orthorhombic PtSr2O4 [Imma] | PET-MAD-S 1.6 (machine-learned potential) | average volume per atom: 16.0 Å³/atom